Computed values

Calculations on Ca2CuAl4Ge2 [I4/mmm] with DFT-r2SCAN yield an absolute value of eQV_zz/h at the copper nucleus of 7.34 MHz, a highest-frequency Cu NQR line of 3.67 MHz, a zz component of the Al electric-field-gradient tensor in its principal axis system of 2.31 ×10²¹ V/m², an asymmetry parameter η of the Al EFG tensor of 0.35, an absolute value of eQV_zz/h at the aluminum nucleus of 8.18 MHz and a highest-frequency Al NQR line of 2.40 MHz.
With DFT-r2SCAN, we obtain for LaMoFe11 [Imm2] an absolute value of eQV_zz/h at the molybdenum nucleus of 3.97 MHz and a highest-frequency Mo NQR line of 1.10 MHz.
With DFT-r2SCAN, we obtain for RbNa2BiF6 [R3] an absolute value of eQV_zz/h at the bismuth nucleus of 188 MHz and a highest-frequency Bi NQR line of 31.3 MHz.
Calculations on Na4CuAgP2 [C2/m] with DFT-r2SCAN yield an absolute value of eQV_zz/h at the copper nucleus of 50.5 MHz, a highest-frequency Cu NQR line of 25.5 MHz, a zz component of the Ag electric-field-gradient tensor in its principal axis system of -22.7 ×10²¹ V/m², an asymmetry parameter η of the Ag EFG tensor of 0.29, a zz component of the P electric-field-gradient tensor in its principal axis system of 2.21 ×10²¹ V/m² and an asymmetry parameter η of the P EFG tensor of 0.28.
With DFT-r2SCAN, we obtain for LaCoRuP2 [I-4m2] an absolute value of eQV_zz/h at the cobalt nucleus of 11.0 MHz, a highest-frequency Co NQR line of 2.35 MHz, a zz component of the Ru electric-field-gradient tensor in its principal axis system of 0.91 ×10²¹ V/m², an asymmetry parameter η of the Ru EFG tensor of 0.00, an absolute value of eQV_zz/h at the ruthenium nucleus of 10.1 MHz and a highest-frequency Ru NQR line of 3.03 MHz.
With r2SCAN+rVV10, we obtain for Rb2TaBr4Cl2 [C2/m] an absolute value of eQV_zz/h at the tantalum nucleus of 522 MHz, a highest-frequency Ta NQR line of 112 MHz, a zz component of the Br electric-field-gradient tensor in its principal axis system of 20.7 ×10²¹ V/m², an asymmetry parameter η of the Br EFG tensor of 0.29, an absolute value of eQV_zz/h at the bromine nucleus of 155 MHz and a highest-frequency Br NQR line of 78.4 MHz.
Calculations on AgFeS2 [I-42d] with DFT-r2SCAN yield an absolute value of eQV_zz/h at the sulfur nucleus of 1.90 MHz and a highest-frequency S NQR line of 1.06 MHz.
With DFT-r2SCAN, we obtain for CaPd8Al4 [I4/mmm] an absolute value of eQV_zz/h at the aluminum nucleus of 6.73 MHz and a highest-frequency Al NQR line of 2.01 MHz.